compound & symmetry & theory & remark & result \\
\hline
Al$_{3}$In$_{2}$O$_{12}$Y$_{3}$ & Ia$\bar{3}$d & HSE06 & - & calculated smallest direct band-gap energy E$_{g}$,dir 5.45 eV \\
Ba$_{2}$BeO$_{4}$Sr & P$\bar{3}$c1 & HSE06 & - & calculated smallest direct band-gap energy E$_{g}$,dir 4.45 eV \\
CLaN$_{2}$O$_{2}$Y & P2$_{1}$/m & HSE06 & - & calculated smallest direct band-gap energy E$_{g}$,dir 5.02 eV \\
CsRbSiTe3 & C2/m & HSE06 & - & calculated smallest direct band-gap energy E$_{g}$,dir 1.87 eV \\
B$_{2}$K$_{2}$O$_{5}$Zn & C2/c & HSE06 & - & calculated smallest direct band-gap energy E$_{g}$,dir 5.49 eV \\
copper(I) aluminate & Pna2$_{1}$ & HSE06 & - & calculated smallest direct band-gap energy E$_{g}$,dir 2.15 eV \\
Ga$_{2}$O$_{9}$Sn$_{2}$Ti$_{2}$ & Pbcn & r2SCAN & - & calculated smallest direct band-gap energy E$_{g}$,dir 2.04 eV \\
NdB3C3 & Pm-3n & r2SCAN & 4f levels left out & calculated smallest direct band-gap energy E$_{g}$,dir 1.60 eV \\
O$_{25}$Ti$_{4}$W$_{6}$ & Cmcm & r2SCAN & - & calculated smallest direct band-gap energy E$_{g}$,dir 0.15 eV \\
Ag$_{4}$Be$_{3}$Ge$_{3}$Li$_{2}$S$_{12}$ & Pc & HSE06 & - & calculated smallest direct band-gap energy E$_{g}$,dir 3.05 eV; calculated energy gap including spin-orbit interaction 3.05 eV; energy above the convex hull of competing phases 5 meV/atom \\
Ba$_{3}$CuGe$_{2}$Li$_{3}$S$_{12}$SiZn & P1 & HSE06 & - & calculated smallest direct band-gap energy E$_{g}$,dir 3.56 eV \\
Pd$_{3}$Rb$_{2}$Se$_{4}$ & Fmmm & HSE06 & - & calculated smallest direct band-gap energy E$_{g}$,dir 1.88 eV; calculated energy gap including spin-orbit interaction 1.60 eV \\
Cs3P7 & Cm & HSE06 & - & calculated smallest direct band-gap energy E$_{g}$,dir 2.96 eV; calculated energy gap including spin-orbit interaction 2.91 eV \\
B$_{5}$O$_{10}$TlZn & Ibam & HSE06 & - & calculated smallest direct band-gap energy E$_{g}$,dir 3.99 eV \\
trigonal HfMo2O8 & P-3m1 & HSE06 & - & calculated smallest direct band-gap energy E$_{g}$,dir 4.97 eV; calculated energy gap including spin-orbit interaction 4.82 eV; density ρ 4.27 g/cm^3; energy above the convex hull of competing phases -50 meV/atom \\
Zr2TeO6 & P21/c & r2SCAN & - & calculated smallest direct band-gap energy E$_{g}$,dir 3.72 eV \\